Computed values

r2SCAN+SOC predicts that neutral aluminum on the yttrium site (4-fold site) in Y-Al compound Y3Al2 (P4/mbm) (calculated in a cell of 30 atoms) has an electronic DOS in a window of about ±0.4 eV centered on the Fermi energy of 0.910 states/eV per atom.
HSE gives the La-Ag-Au-Ga compound La2AgAuGa4 (Amm2) a B_0 of 76 GPa.